Computed values

| formula | system | method | remark | result |
|---|---|---|---|---|
| θ-aluminum oxide | migration of the Fe_Al–Va_Al pair, -3 charge state, unpaired electrons: 5 | r²SCAN | - | migration barrier height along [0 1 0] 2.57 eV; maximum saddle-point energy of jumps in which the solute moves 1.97 eV; upper-bound estimate of the (1 0 0) in-plane migration energy barrier 2.88 eV; upper bound on the 3D migration barrier 2.93 eV |
| 3C-silicon carbide | phosphorus hopping between interstitial positions, +1 charge state, unpaired electrons: 2 | RPA+ on HSE06's orbitals | If the spin changes on the way, to 0 unpaired electrons, the barrier in HSE06 could be as low as 2.20 eV; The program warned of lost_moment; this method missed its lab check | energy barrier for migration in three dimensions 2.22 eV |
| zinc-blende boron nitride | migration of the Ti_B–Va_B pair, -2 charge state | HSE06 | - | 3D migration energy barrier Em 5.04 eV |